Calculated properties

With r2SCAN+rVV10, we obtain for Tl3USe4 in P2/c, #13 an E_f of -0.9 eV/atom.